How well do first-principles methods describe orthorhombic CoSe2 (Pnnm)?

### Density
| source | value | notes |
|---|---|---|
| GGA-PBE | 6.949 g/cm³ | calculated |
| GGA-PBEsol | 7.3 g/cm³ | calculated |
| r²SCAN | 6.9 g/cm³ | calculated |
| r2SCAN+rVV10 | 6.99 g/cm³ | calculated |
| measured | 7.23 g/cm³ | hastite (marcasite type) |
| measured | 7.22 g/cm³ | hastite, calculated from X-ray cell |